1. calcium zirconium oxide Ca3Zr2O4 (space group #164): DFT-r2SCAN heat of formation -2.76 eV atom⁻¹
2. copper silver phosphide CuAg2P (space group #65): r²SCAN+rVV10 heat of formation 0.00 eV atom⁻¹